Computed values

A surface W atom (bonded to H and 10 W, and to C of the adsorbate; level with the adsorbate-free surface's top heavy atom; one of 2 alike) beside the adsorbed product of the step AlMe2(OiPr) → AlMe(OiPr)* + Me* on bare (110)-oriented tungsten surface (coverage 0.88 per nm²) was studied in r2SCAN+rVV10 (remark: the product may have lower forms), where its d_W-H equals 2.21 Å, its shortest W–W bond length equals 2.68 Å, its maximum W–W bond length equals 3.16 Å and its bond length between surface W and adsorbate C equals 2.42 Å.